| Compound | Space group | System | Functional | Remark | Result |
|---|---|---|---|---|---|
| Al$_3$Ir | P6$_3$/mmc, hexagonal | Na$_3$As prototype, [2$\bar{1}$$\bar{1}$0] tensile loading, all other stresses zero | r²SCAN | not checked against measurements; approximate; only a few wavevectors were tested | true stress at the first instability (by a soft phonon) 6.46 GPa; engineering tensile strain at the first instability 4.2 % |
| polar orthorhombic (Pca21) Hf0.5Zr0.5O2 with Zn on 3.12% of the cation sites and compensating vacancies on 1.56% of the O sites | - | clamped to the polar phase's (111) plane at -2% biaxial strain, in its own lowest orientation, one quasi-random Zr16Hf15ZnO63 cell | GGA-PBEsol | not checked against measurements | shortest edge of the pseudocubic cell 5.005 Å; middle edge of the pseudocubic cell 5.037 Å; longest edge of the pseudocubic cell 5.194 Å |
| gaseous InC12H27O3 in the saturated vapor over solid In2(OtBu)6 | - | molecular crystal, P$\bar{1}$, 1 formula unit per primitive cell, disordered crystal approximated by an ordered cell | rev-vdW-DF2 | this method missed its lab check on differences between like compounds; melting and decomposition are ignored; this method overstates metal-organics' vapor pressures, on average over tenfold; a very soft mode may overstate the entropy and pressure; this functional's sublimation energies depend on the pseudopotentials | mole fraction (at the temperature where the vapor pressure is 1 Torr) 1.9e-05 |
| 4H-CSi | - | pair made of Si-site vanadium and C-site F, 4H polytype, charge +3, spin 1/2, on the quasi-cubic site of C and the quasi-cubic site of Si, about C1 symmetry, nucleus: C with 3 Si at 1.86 to 1.89 Å and 1 V at 1.91 Å, 1.91 Å from the atom with the most spin | DD-PBE0 on HSE06 geometries | - | isotropic ¹³C hyperfine coupling a -13.4 MHz; axial ¹³C hyperfine coupling b (A∥ = a + 2b) 1.63 MHz; net spin on the atom (in its Voronoi cell) -0.008 electrons |
| P-on-Si substitutional center near the interface of SiO$_2$ with the polar basal planes of 4H-SiC | - | 2.3 Å into the amorphous SiO2 from interface 2, the C face, (000-1), of 4H-SiC against SiO2, at a site bonded to 1 C + 3 O | r²SCAN | one site in one model; a metastable level in HSE06; the same calculation in HSE06 missed its lab check | transition level above valence band of 4H-SiC (0/-1) 1.86 eV |
| underdense amorphous InGaZnO$_4$ of density 4.75 g/cm³ | - | In atom (neighbours O at 2.05, 2.12 and 2.15 Å; nearest metal Zn at 3.04 Å; 3.51 Å from the defect) with the most spin in its sphere at an O vacancy holding one H (charge 0; as H on metal; the missing O was bonded to 1 Ga and 2 Zn; nearest metals Ga at 1.7 Å, Zn at 2.8 Å, Zn at 2.8 Å, In at 3.0 Å and In at 3.6 Å) | HSE06 on r2SCAN geometries | not checked against measurements; a learned potential made the glass; this method's Ga and In couplings were 30 to 70% too small in two measured radicals; the isotropic part lacks core polarization; this form is never the stable one in HSE06 | isotropic ¹¹⁵In hyperfine coupling 7035 MHz; principal ¹¹⁵In hyperfine value (smallest in size) 6920 MHz; principal ¹¹⁵In hyperfine value (middle in size) 6925 MHz; principal ¹¹⁵In hyperfine value (largest in size) 7261 MHz |
| transition structure of the gas-phase HfI$_4$ + Si(OH)(CH$_3$)(OSiH$_3$)$_2$ → Hf(OSi(CH$_3$)(OSiH$_3$)$_2$)I3 + HI reaction | - | singlet path; second reactant: a molecular model of a silanol beside a methyl; surface modeled: a low-k organosilicate | ωB97X-D3(BJ) | another of the model's groups binds in the highest saddle, which may lie too low | Hf-I Mayer bond order (breaking bond) 0.47; H-O Mayer bond order (breaking bond) 0.17 |
| MgSe$_4$Zn$_3$ | P$\bar{4}$3m, cubic | Zn-site Re, alloy with an ordered atomic arrangement | HSE | - | emission width at 300 K (electron capture at charge +2) 0.28 eV |
| the reactant complex of the gas-phase protolysis MoCp2Cl2 + HCOOH → Mo(HCOO)CpCl2 + CpH | - | singlet | ωB97X-D3(BJ) | - | entropy at 298 K and 1 bar relative to the separated reactants -164.3 J/(mol K); Cl-H distance (additional bond between the two reactants) 2.08 Å; Cl-H Mayer bond order (additional bond between the two reactants) 0.18; total Hirshfeld charge on the first reactant's atoms 0.08 e |
| the reaction W(C6H6)2(g) + 6 H2(g) → W(s) + 6 C2H4(g) | - | - | ωB97M(2) with measured sublimation enthalpies | the same calculation in ωB97M-V missed its lab check | reaction enthalpy at 298 K -0.12 eV |
| fluorinated monoclinic ZrO2(-111), with 18.0 F per nm² | - | top Zr atom (originally bonded to 6 F; already out on the surface, 6.4 Å from its lattice site) carrying 1 hfac (the surface has 1 F fewer), in a rebuilt form of the surface, 1.33 nm² cell | r2SCAN+rVV10 | the surface has many rebuilt forms, and lower ones may exist; the surface is metastable, as it has a lower form | Bader charge of the Zr atom 2.83 e; total Bader charge of the ligands -0.62 e; outward displacement of the Zr atom -0.42 Å; length of the Zr atom's shortest bond to the surface 2.14 Å; number of the Zr atom's remaining bonds to the surface 4 |
| CuAu-I ordered InGaAs2 | P-4m2 | interstitial H next to interstitial H, In and Ga in alternate (001) planes (the real alloy is mostly random), charge 0, Cs symmetry | r²SCAN | - | bond length H-H (at the defect, 64-site cell, one k-point) 0.749 Å; net spin moment 0 μB |
| hexagonal La2O3 | P-3m1 | N on O's site, net spin 1 μB at charge 0 and 0 μB at charge -1 | HSE | such values missed their lab check | relaxation energy (charge 0, from the geometry of charge -1) 0.87 eV; Huang Rhys factor (charge 0, from the geometry of charge -1) 28; effective phonon energy (charge 0, along the 0/-1 configuration coordinate) 24 meV; relaxation energy (charge -1, from the geometry of charge 0) 0.89 eV; Huang Rhys factor (charge -1, from the geometry of charge 0) 29; effective phonon energy (charge -1, along the 0/-1 configuration coordinate) 24 meV |
| bare (0001) surface of β-Si$_3$N$_4$ in a reconstructed form | - | one impact of a neutral 25 eV Ar atom, incidence angle 0° from the normal, aimed 0.1 Å from the highest Si, line passing an Si (0.6 Å below the top) at 0.10 Å and an N (at the top) at 1.66 Å, 0 K, depths below the host's topmost atom, negative if above | r2SCAN molecular dynamics | one trajectory, not a mean | depth of the projectile (at 56.2 fs) -1.06 Å; depth of the projectile (at 75.4 fs) -1.66 Å; depth of the projectile (at 95 fs) -2.28 Å; depth of the projectile (at 114.5 fs) -2.91 Å |
| V_O–2H complex near the interface of a-HfO$_2$ on a-SiO$_2$ | - | at a depth of 1.2 Å in amorphous HfO$_2$ from interface 1 | TASK | one site in one model; a metastable level in HSE06; the passivant doesn't stay bonded at the defect; the same calculation in HSE06 missed its lab check | transition level above valence band of amorphous HfO2 (+4/+3) 3.84 eV; transition level above valence band of amorphous HfO2 (+3/+2) 0.79 eV |
| gaseous NbPhCl4 | - | name: tetrachloro(phenyl)niobium | binary-encounter-Bethe (BEB) theory on G0W0 levels//ωB97X-D3(BJ) | not checked against measurements | total electron-impact ionization cross section at 70 eV 32.2 Å²; total electron-impact ionization cross section at 100 eV 31.0 Å²; total electron-impact ionization cross section at 200 eV 24.1 Å²; total electron-impact ionization cross section at 500 eV 13.9 Å²; total electron-impact ionization cross section at 1000 eV 8.37 Å² |
| low-cristobalite SiO$_2$(101) with 4.9 single silanol groups per square nanometre | - | reaction O-H* + O-WF5* → (O)2WF4* + HF (later ligand exchange; following O-H* + WF6 → O-WF5* + HF; the grafted W is bonded to one O of the surface), surface cell area 1.63 nm² | r2SCAN+rVV10 | this method missed its lab check on barriers | activation barrier 1.22 eV; reverse barrier (from the adsorbed products) 0.39 eV |
| O diffusion along the Ir(111)/N-terminated TiN(111) coincidence interface | - | surface cell ratio 16:13, misorientation 13.9°, ε1 = 0.8% and ε2 = 0.8% in TiN | RPBE | the same calculation in r2SCAN missed its lab check; an idealized interface | energy of the substitutional O above the most stable state of O there 0.44 eV |
| interstitial H near the interface of orthorhombic Hf0.5Zr0.5O2(100) on amorphous Al2O3 | - | 3.6 Å into the amorphous Al2O3 from interface 1, bonded to 1 O at charge +1, bonded to 2 Al at charge -1 | HSE | one site in one model; a metastable level; this method missed its lab check; includes rebonding | vertical level above valence band of orthorhombic Hf0.5Zr0.5O2 (charge 0 to -1) 5.22 eV; relaxation energy after the vertical transition (charge 0 to -1) 2.77 eV; vertical level above valence band of orthorhombic Hf0.5Zr0.5O2 (charge -1 to 0) 0.46 eV; relaxation energy after the vertical transition (charge -1 to 0) 1.99 eV; mass-weighted displacement ΔQ between the charge states (0/-1) 5.8 amu^½ Å |
| amorphous ternary oxide containing indium and zinc in a mole ratio of 2 to 1 | - | O atom (bonded to 2 In and 2 Zn at 1.96 to 2.58 Å), quenched structure 8, no defects | r2SCAN with semicore states | such values missed their lab check; a learned potential made the glass | quadrupole coupling C_Q of ¹⁷O 2.73 MHz |
| interstitial H near the interface of orthorhombic HfO2(100) on amorphous Al2O3 | - | 1.5 Å into the orthorhombic HfO2 from interface 1, bonded to 1 Hf + 1 O at charge +1, bonded to 2 Hf at charge -1 | TASK | one site in one model; a metastable level in HSE06; the H stays a proton, with its electrons on the stack's own atoms; the same calculation in HSE06 missed its lab check | transition level above valence band of orthorhombic HfO2 (+1/0) 5.08 eV; transition level above valence band of orthorhombic HfO2 (0/-1) 1.77 eV |
| AlN$_2$Ti | I4$_1$/amd, tetragonal | N-site Be, alloy with an ordered atomic arrangement | r²SCAN | not checked against measurements | solution energy (against bulk Be and N2) 7.13 eV |
| O vacancy occupied by a single H atom in amorphous In$_2$O$_3$, 150-atom cells | - | defect charge state -1, H environment: 3 bonded In (1.87, 1.97, 2.43 Å), nearest O (2.44 Å) | r²SCAN | a learned potential made the glass; this method's wavenumbers just missed their lab check | highest harmonic wavenumber of H 1496 cm-1; Bader charge of H -0.48 e |
| amorphous ternary oxide containing gallium and zinc in a mole ratio of 1 to 1 | - | O atom (bonded to 2 Ga and 1 Zn; 3.86 Å from the defect) at an O vacancy holding one H (charge -1; as H on metal; the missing O was bonded to 2 Ga and 1 Zn; nearest metals Zn at 1.7 Å, Ga at 1.9 Å, Zn at 2.5 Å, Zn at 3.0 Å and Ga at 3.1 Å) | r²SCAN | not checked against measurements; a learned potential made the glass; metals trap two of the electrons; includes a lasting rearrangement of the glass; without the cell's charged background, about 0.2 eV higher per unit of positive charge; with the core hole its sign may differ | initial-state O 1s binding-energy shift (relative to its element's mean in the defect-free film) 0.03 eV; initial-state O 1s binding-energy shift (relative to the same atom without the defect) 0.19 eV |